DFT results

At the HSE06 hybrid DFT level, LaYO3 (P3m1) shows a computed band gap of 5.55 eV. At the DFT (PBE) level, Ca2ZrTiO6 (I4/m, tetragonal) shows a computed band gap of 2.80 eV. At the PBE0@PBE level, W2MoS6 (P3m1) (+3% biaxial strain in the (0001) plane, other dimensions held) shows a computed band gap of 1.55 eV. According to PBE0@PBE, a two-dimensional crystal of ordered Ga0.5Al0.5Te (biaxially strained in plane by +0.8%) has a computed band gap of 3.15 eV. At the HSE06 hybrid DFT level, KCaCO3F (P-6m2, hexagonal) (in the unit cell of KSrCO3F) shows a computed band gap of 5.63 eV. At the DFT (PBEsol) level, ordered HgS0.5Te0.5 (P-4m2, tetragonal) (+1.5% [001] uniaxial strain, lateral dimensions fixed) shows a computed band gap of 0.00 eV. According to SCAN, La2AuGe3Si3 (Amm2, orthorhombic) has a computed band gap of 0.00 eV. According to HSE06@PBE, Ruddlesden-Popper Sr2HfO4 (I4/mmm, tetragonal) (biaxially strained by -1.6% in the (100) plane) has a computed band gap of 5.46 eV.